r2SCAN+D3(BJ) predicts that HfSnPtSe6 in P3m1 has a calculated E_gap of 0.35 eV.
DFT-LDA predicts that Hg4Se3S in Pm has a calculated E_gap of 0.83 eV.